Calculated properties

trigonal NaAg2Br2I (#156); DFT-PBEsol; lowest optical phonon at the zone centre (negative if imaginary) 33.50 cm⁻¹
cubic calcium titanium oxide Ca6TiO8 (#225); SevenNet-0 (machine-learned potential); lowest optical phonon at the zone centre (negative if imaginary) 117.5 cm⁻¹
wurtzite zinc telluride (#186); DFT-PBE; lowest optical phonon at the zone centre (negative if imaginary) 43.14 cm⁻¹
orthorhombic PtCo2Al6 intermetallic (#71); PET-OMat-S (machine-learned potential); lowest optical phonon at the zone centre (negative if imaginary) 87.14 cm⁻¹
double perovskite barium magnesium tungstate, (001) plane strained biaxially by +0.8%; DFT-PBEsol; lowest optical phonon at the zone centre (negative if imaginary) 111.8 cm⁻¹; mean electronic relative permittivity 4.598; long-wavelength refractive index (mean over directions) 2.144; birefringence (extraordinary less ordinary index) -0.003
Ti5HfCN5 (P3m1); PET-OMAD-S (machine-learned potential); lowest optical phonon at the zone centre (negative if imaginary) 97.03 cm⁻¹
rhombohedral lanthanum yttrium oxide La4Y2O9 (#146), (0001) plane strained biaxially by +0.5%; MACE-MPA-0 (machine-learned potential); lowest optical phonon at the zone centre (negative if imaginary) 75.91 cm⁻¹
hexagonal lanthanum oxide (#164); DFT-PBE; lowest optical phonon at the zone centre (negative if imaginary) 97.80 cm⁻¹; mean electronic relative permittivity 4.737; long-wavelength refractive index (mean over directions) 2.177; birefringence (extraordinary less ordinary index) -0.028 [experiment: electronic permittivity 4 (refractive index squared), refractive index 2]
cubic SbK3; SevenNet-l3i5 (machine-learned potential); lowest optical phonon at the zone centre (negative if imaginary) 67.82 cm⁻¹
theta-Al2O3 (C2/m), +2% uniaxial strain along [001]; DFT-PBEsol; lowest optical phonon at the zone centre (negative if imaginary) 189.3 cm⁻¹; mean electronic relative permittivity 3.210; long-wavelength refractive index (mean over directions) 1.792 [experiment: unstrained Al2O3 (phase not stated): refractive index 1.768 (single crystal, at 589.3 nm, 300 K); unstrained Al2O3 (sapphire, R-3c): electronic permittivity 3.071 (single crystal, extrapolated from visible refractive index, refractive index dispersion)]
rhombohedral scandium bismuth oxide Sc3BiO6 (#146); DFT-PBEsol; lowest optical phonon at the zone centre (negative if imaginary) 127.3 cm⁻¹; mean electronic relative permittivity 5.618
NiCO3 (R-3c); MACE-MPA-0 (machine-learned potential); lowest optical phonon at the zone centre (negative if imaginary) 206.2 cm⁻¹